First-principles data

## calcium gold antimonide (CaAuSb) (P63mc)
r2SCAN+SOC results
remark: The undoped crystal's own electrons and holes change the coefficient by 10 μV/K or more up to 10²⁰ per cm³ at 300 K, up to 10²⁰ at 600 K and up to 10²⁰ at 900 K, and the second set's often at heavier doping and lower temperature too. Those values, of which some even have their sign reversed, hang on the overlap, and on giving electrons and holes the same relaxation time. r2SCAN can close a real gap
undoped carriers of each sign (300 K): 2.3e+19 per cm³
undoped carriers of each sign (600 K): 3.9e+19 per cm³
undoped carriers of each sign (900 K): 7e+19 per cm³

## antiperovskite Sc3InC
HSE06+SOC results
undoped carriers of each sign (300 K): 8.4e+19 per cm³
undoped carriers of each sign (600 K): 1.2e+20 per cm³
undoped carriers of each sign (900 K): 1.8e+20 per cm³